Calculated properties

Task: estimate the B3PW91 result for ordered SiS<sub>0.5</sub>Se<sub>1.5</sub> (Cm, #8).
Answer: calculated largest E<sub>g</sub> near the Fermi energy 3.329 eV and calculated E<sub>LUMO</sub> − E<sub>HOMO</sub> 3.329 eV

Task: estimate the DFT-PBEsol result for a (110)-oriented film of YbIr (≈12 Å thick, Ir → Co substitution at the outermost Ir sites) (remark: 4f moments left out).
Answer: max. atomic spin moment m<sub>s</sub> 1.394 Bohr magnetons

Q: What does HISS give for the (110) facet of Fe<sub>2</sub>PtPdNi<sub>2</sub> (P4/mmm, #123) (d<sub>slab</sub> = 11.1 Å)?
A: The E<sub>vac</sub> − E<sub>F</sub> is 4.48 eV.

Q: What does r2SCAN+D3(BJ) give for a neutral vacancy on the K sublattice in KHfO<sub>3</sub> (C2/m, #12) (supercell size: 40 atoms)?
A: The calculated largest E<sub>g</sub> near the Fermi energy is 3.969 eV and the calculated E<sub>LUMO</sub> − E<sub>HOMO</sub> is 0.000 eV.

Q: What does DFT (r2SCAN) give for a neutral vacancy on the Se sublattice in PtSeTe (P2<sub>1</sub>/m, #11) (supercell size: 24 atoms)?
A: The mean density of states in a window of roughly ±0.4 eV centred on E<sub>F</sub> is 0.345 states/eV per atom.

Q: What does DFT (LDA) give for a neutral vacancy on the vanadium sublattice (14-fold site) in V<sub>4</sub>W<sub>3</sub>Cr (P4/mmm, #123) (supercell size: 32 atoms)?
A: The mean density of states in a window of roughly ±0.4 eV centred on E<sub>F</sub> is 0.980 states/eV per atom.

Q: What does DFT-PBEsol give for a neutral Mg vacancy in Mg4Bi3 (I-43d) (28-atom cell, Bi-rich)?
A: The ΔE<sub>f</sub> is 0.79 eV.

Q: What does BLYP give for Bi5S7 (C2/m)?
A: The mean density of states in a window of roughly ±0.4 eV centred on E<sub>F</sub> is 0.305 states/eV per atom.